{"compound": "reaction Ti(N(CH3)2)3* → Ti(N(CH3)2)2* + N(CH3)2* on N/Ti-terminated TiN(100)", "method": "rev-vdW-DF2", "breaking Ti-N bond distance at the TS [Å]": 3.43, "rigid-slab imaginary frequency at the first-order saddle point, given as a positive number [cm⁻¹]": 150, "q_Bader(ads) at the TS [e]": -0.33, "ZPE correction to E_a,fwd [eV]": -0.06}